DFT results

Calculations on an O atom (bonded to 3 In; to 4 In without the defect; 1.92 Å from the defect) at interstitial H (charge -1; as a hydroxyl; nearest metals In at 2.6 Å, In at 2.6 Å, In at 2.6 Å, In at 2.8 Å and In at 3.1 Å) in amorphous indium-gallium oxide (3:1 In:Ga) with LAK on r²SCAN geometries (remark: such values missed their lab check; a learned potential made the glass; it may ionize in a larger cell; metals trap two of the electrons, and in HSE06 such forms are almost never as stable as charge +1; includes a lasting rearrangement of the glass; the sign means little, as η is near 1) yield a quadrupole coupling C_Q of ¹⁷O of -3.12 MHz.
Calculations on a free-standing θ-Al2O3(100) slab (C2/m) with 6 cation layers (indexed on a 11.8 × 2.9 × 5.6 Å cell, 2×1 cell, with 1 × (O added as a peroxide) on each face per 33 Å² cell) with one-shot HSE06 on r²SCAN+rVV10 orbitals and geometries (remark: this method missed its lab check; the k-mesh can miss a band edge) yield an ionisation energy (from the bulk band edge, mean of both faces) of 8.22 eV.
With RPBE//rev-vdW-DF2, we obtain for Ir(cyclo[CCH2CH2CHCHCH2CH2CH])(MeCp) adsorbed on Ir(111) (remark: the same calculation in rev-vdW-DF2 missed its lab check) a formation energy (against Ir(s), CH4(g) and H2(g)) of 16.49 eV.
Calculations on the elementary step CHCHCHC* + O* → CCHCHC* + OH* on Ni(111) with optB88-vdW//rev-vdW-DF2 (remark: not checked against measurements) yield a reaction energy (each species adsorbed separately) of 0.13 eV.
Calculations on an O atom (bonded to 1 In, 1 Ga and 1 Zn; 2.41 Å from the defect) at an O vacancy holding two H (charge 0; as two H on metals; the missing O was bonded to 1 In, 1 Ga and 2 Zn; nearest metals Ga at 1.9 Å, Zn at 2.2 Å, In at 2.4 Å, Zn at 2.5 Å and Ga at 3.5 Å) in amorphous phase of InGaZnO4 (3 K/ps quench) with r2SCAN (remark: such values missed their lab check; a learned potential made the glass) yield a quadrupole coupling C_Q of ¹⁷O of 5.56 MHz and a field-gradient asymmetry η of 0.38.
With rev-vdW-DF2, we obtain for subsurface interstitial N under the Pt(111) surface (the most weakly bound atom of an adsorbed layer of 4.2 N atoms/nm² (2 per cell), with the others left on the surface, most stable site 2.15 to 4.3 Å deep) a vibrational frequency of N in the fixed host (lowest of three modes) of 643 cm⁻¹, a vibrational frequency of N in the fixed host (middle of three modes) of 656 cm⁻¹ and a vibrational frequency of N in the fixed host (highest of three modes) of 657 cm⁻¹.
Calculations on HfO2 (T phase, P42/nmc symmetry) (on a (001) polar-phase template at +1% epitaxial strain, each phase in its own minimum-energy orientation) with LDA (remark: not checked against measurements) yield a calculated band gap of 4.5 eV.
With HISS, we obtain for O interstitial in amorphous In-Ga-Zn-O (In:Ga:Zn = 4:2:3) (at a site where it rests at charge 0 as a peroxide ion, with O bonded to Ga at 1.96 Å, In at 2.19 Å, and O bonded to In at 2.09 Å, Zn at 2.19 Å, In at 2.64 Å) (remark: a learned potential made the glass; not checked against measurements, and a related check on crystals missed; a single hole may be bound too weakly; one site in one model; includes a lasting rearrangement of the glass) an effective correlation energy U of -0.45 eV.
With ωB97M-V//r²SCAN+rVV10, we obtain for the reaction O-TaCl4* + AlMe3 → O-TaMeCl3* + AlMe2Cl (ligand swap with a co-reactant; following O-H* + TaCl5 → O-TaCl4* + HCl; the grafted Ta is bonded to one O and one OH of the surface) on α-cristobalite SiO2(101) with single silanols (one OH per surface Si) at 4.9 per nm² (surface cell area 1.63 nm²) (remark: not checked against measurements) an activation barrier (from the adsorbed state) of 0.17 eV, a transition-state energy (relative to the separated reactants) of -0.84 eV, a reverse barrier (from the adsorbed products) of 0.76 eV and an overall barrier (largest rise from any state to a later one, desorption included) of 1.42 eV.
With DD-RSH-CAM, we obtain for interstitial Mg in zinc-blende ZnTe (remark: a lower state may be missing; the guest may have taken a host atom's site; spin-orbit coupling matters here, and is left out; this method missed its lab check) a transition level above valence band (+2/0) of 1.62 eV and a transition level below conduction band (+2/0) of 1.19 eV.
With RPBE + Boltzmann transport, we obtain for B1 HfN (remark: the same calculation in r2SCAN missed its lab check; the phonons aren't converged) an electron mean free path at 295 K, as ρλ over the phonon-limited resistivity of 4.82 nm and a current-weighted electron mean free path at 295 K of 4.97 nm.
Calculations on the gas-phase ion-pair formation e⁻ + PPhCl2 → PCl2⁻ + Ph⁺ + e⁻ with PBE0-D3(BJ)//ωB97X-D3(BJ) (remark: not checked against measurements) yield a thermochemical threshold energy at 0 K of 10.07 eV.
With LDA, we obtain for perovskite SrTiO3:Mg,La (1 Mg_Ti + 2 La_Sr per 4 f.u.) (zero-stress geometry in P1, lowest-energy atomic arrangement found, axes chosen so that a_pc ≤ b_pc ≤ c_pc) (remark: the same calculation in PBEsol on the r2SCAN+rVV10 structure missed its lab check) an optical permittivity along a of 5.53, an optical permittivity along b of 5.60 and an optical permittivity along c of 5.68.
Calculations on the removal of one surface atom as ZrF4(g) on hydroxylated monoclinic ZrO2 (-111) surface with 4.5 bridging OH/nm², after uptake of 4.5 HF/nm² (surface unit cell of 1.33 nm²) with rev-vdW-DF2//r²SCAN+rVV10 (remark: not checked against measurements; a rebuilt layer, which a real surface needn't reach; an upper bound) yield a removal energy (at the easiest site found, with any ligands taken from the surface) of 5.80 eV.
With one-shot HSE06 on r²SCAN+rVV10 orbitals and geometries, we obtain for a Pca2_1 HfO2 (001) slab in vacuum (6 cation layers) (polar axis along c, 1×2 cell of 52 Å² with 2 Dy on Hf sites in the middle layers, 1 O vacancy, and 2 each of OH⁻ added on the positive face and H⁺ on the negative face) (remark: not checked against measurements; the doped film is only metastable) a solution energy (taking up bixbyite Dy2O3 and giving off monoclinic HfO2) of -0.180 eV per Dy.
Calculations on an O vacancy near the interface of amorphous Al2O3 on amorphous InGaZnO4 (2.0 Å into the amorphous Al2O3 from interface 2, total charge +1, reaction: H in the O vacancy → the vacancy + H on a nearby anion) with HISS (remark: one path at one site in one model; an end point may not be fully relaxed; not checked against measurements) yield a forward barrier of 2.93 eV, a reverse barrier of 0.63 eV and a reaction energy (final less initial state) of 2.30 eV.
With r2SCAN, we obtain for an O atom (bonded to 1 In and 3 Zn at 1.92 to 2.18 Å) in amorphous In-Ga-Zn oxide (In:Ga:Zn = 2:1:3) (defect-free, quenched sample 2) (remark: such values missed their lab check; a learned potential made the glass; the sign means little, as η is near 1) a quadrupole coupling C_Q of ¹⁷O of 3.03 MHz and a field-gradient asymmetry η of 0.98.
Calculations on the gas-phase ion-pair formation e⁻ + GeH3(NHMe) → GeH2(NHMe)⁺ + H⁻ + e⁻ with PBE0-D3(BJ)//ωB97X-D3(BJ) (remark: not checked against measurements) yield a thermochemical threshold energy at 0 K of 9.30 eV.
With r²SCAN+rVV10, we obtain for a surface Mo atom (bonded to O and 10 Mo, and to C and O of the adsorbate; 1.1 Å below the adsorbate-free surface's top heavy atom; one of 2 alike) beside reacted Mo(CO)6 (split into C5MoO5 (on Mo and O) and CO (on Mo)) on p(2×1)-O/Mo(110) (0.5 ML, threefold hollow) (adsorbed at a surface density of 0.89 × 10¹⁴ per cm²) (remark: other products may be lower) a bond length Mo-O of 2.08 Å, a shortest bond length Mo-Mo of 2.60 Å, a longest bond length Mo-Mo of 3.20 Å, a bond length Mo-C (to the adsorbate) of 2.46 Å and a bond length Mo-O (to the adsorbate) of 2.46 Å.
With transition-state theory on HSE06-D3(BJ)//r²SCAN+rVV10 (no better than guessing on published processes), we obtain for the initial uptake of SiCl4 with no inhibitor on bare Si(100), with buckled dimers (p(2×2)) versus amorphous Si2N2O with 1.7 NH2, 3.4 OH and 3.4 NH per nm² (precursor at 10 Pa) (remark: r2SCAN+rVV10 missed its lab check on sticking probabilities; first steps on ideal surfaces, not a film's selectivity; one patch of a glass that a learned potential made; the slab has a lower form; this approach missed its lab check on selectivity; uptake on bare Si may be too low) a log10 of the uptake rate on bare Si over that on Si2N2O (400 °C) of 2.5, a log10 of the uptake rate on bare Si over that on Si2N2O (500 °C) of 2.4 and a log10 of the uptake rate on bare Si over that on Si2N2O (600 °C) of 2.3.
Calculations on gaseous InBr3(CO) (name: tribromo(carbonyl)indium) with binary-encounter-Bethe (BEB) theory on Hartree-Fock orbitals with an ωB97M-V threshold (remark: not checked against measurements) yield an electron-impact ionization rate coefficient (Maxwellian electrons, kT = 2 eV) of 4.9e-16 m³/s, an electron-impact ionization rate coefficient (Maxwellian electrons, kT = 3 eV) of 4.2e-15 m³/s, an electron-impact ionization rate coefficient (Maxwellian electrons, kT = 5 eV) of 2.7e-14 m³/s and an electron-impact ionization rate coefficient (Maxwellian electrons, kT = 10 eV) of 1.3e-13 m³/s.
With CCSD(T)//ωB97X-D3(BJ), we obtain for the gas-phase dissociative ionization e⁻ + Si(NHSiMe3) → Si + NHSiMe3⁺ (rearranged) + 2 e⁻ (remark: not checked against measurements) a thermochemical threshold energy at 0 K of 10.27 eV.
With B3LYP-D4/C-PCM with no outer waters, we obtain for the [Ir(NH3)2(H2O)4]⁴⁺ ion in water (octahedral, spin multiplicity 2) a highest harmonic wavenumber of 3739 cm-1.
Calculations on tetragonal ScNi2Si2 [I4/mmm, #139] (relaxed using the r2SCAN functional) with LAK + Boltzmann transport with a constant mean free path (remark: the same calculation in r2SCAN missed its lab check) yield an ordinary weak-field Hall coefficient at 295 K (negative if electron-like) (field along a) of 0.994 ×10⁻¹⁰ m³/C, an ordinary weak-field Hall coefficient at 295 K (negative if electron-like) (field along c) of -0.208 ×10⁻¹⁰ m³/C and an ordinary weak-field Hall coefficient at 295 K (negative if electron-like) (averaged over directions) of 0.593 ×10⁻¹⁰ m³/C.